Calculated properties

| Crystal | Symmetry | Functional | Result |
|---|---|---|---|
| Zr3IrGa5 | P-62m | r²SCAN | mean Bader basin volume (Zr) 15.2 Å³; mean Bader basin volume (Ir) 22.6 Å³; mean Bader basin volume (Ga) 17.6 Å³ |
| barium magnesium manganese telluride (BaMg₂MnTe₄) | #63 | r²SCAN+rVV10 | mean Bader basin volume (Ba) 28.3 Å³; mean Bader basin volume (Mg) 7.2 Å³; mean Bader basin volume (Mn) 14.9 Å³; mean Bader basin volume (Te) 46.2 Å³ |
| Gd2Co7 | R-3m | r²SCAN | mean Bader basin volume (Gd) 16.5 Å³; mean Bader basin volume (Co) 14.0 Å³ |
| titanium tungsten carbide (TiWC) | #14 | r²SCAN | mean Bader basin volume (Ti) 9.4 Å³; mean Bader basin volume (W) 17.5 Å³; mean Bader basin volume (C) 10.5 Å³ |